Calculated properties

polycrystalline CsCl-type RuAl interconnect line with no liner, depth-to-width ratio 2, at 295 K, specularity p = 0, grain length equal to conductor width by r2SCAN + a Boltzmann-Landauer line model (remark: not checked against measurements; some of the line model's inputs missed their lab checks; the grain boundaries' resistance may not be converged; a grain boundary is taken without spin, though a magnetic state lies lower; another form of a grain boundary would change it) -> resistivity added by grain-boundary scattering (10 nm wide trench) 14.9 μΩ cm, resistivity added by grain-boundary scattering (20 nm wide trench) 7.46 μΩ cm